First-principles data

monoclinic zirconia in P2$_1$/c, No. 14, defect pair of Y replacing Zr and C replacing O, charge 0, spin 1/2, on the O site with 3 Zr at a mean 2.09 Å, about C1 symmetry, nucleus: Zr with 7 O at 2.04 to 2.28 Å, 3.17 Å from the atom with the most spin; r²SCAN on HSE06 geometries (remark: the isotropic part is numerically unsure by about 3 MHz; the isotropic part lacks core polarization; in a test radical the isotropic part was over 25% off the all-electron value); a$_{iso}$(⁹¹Zr) -14.7 MHz